Compound & Space group & System & Functional & Result \\
\hline
SiGe & P63/mmc & - & r2SCAN meta-GGA & energy of formation 0.46 eV per atom \\
monoclinic GeMg$_2$O$_6$Si & No. 9 & +3.6% axial strain along [010] at fixed cross-section & r2SCAN meta-GGA & mean distance to the nearest neighbour 1.749 Å; shortest distance from Si to its first shell of neighbours 1.616 Å; longest distance from Si to its first shell of neighbours 1.660 Å \\